Q³ α-cristobalite SiO$_{2}$(101) surface (4.9 SiOH nm⁻²), gain peak (mostly the torsion of OH bonded to Si) in the infrared difference spectrum (after less before, reacting groups only, field normal to the surface, 20 cm-1 line width) of the step O-H* + SiMe2(NMe2)2 → O-SiMe2(NMe2)* + HNMe2, cell covering 1.6 square nanometres
functional: r2SCAN+rVV10
remark: such values missed their lab check in r2SCAN+rVV10; the product may have lower forms
harmonic wavenumber: 1066 cm-1

clean Si(001)-(2×1) surface, gain peak (mostly the scissor of BH2 bonded to Si) in the infrared difference spectrum (after less before, reacting groups only, field normal to the surface, 20 cm-1 line width) of the step BH3(g) → BH2* + H* (at the two atoms of one dimer (bare Si and bare Si)), cell covering 2.4 square nanometres
functional: r2SCAN+rVV10
remark: the product may have lower forms
harmonic wavenumber: 1103 cm-1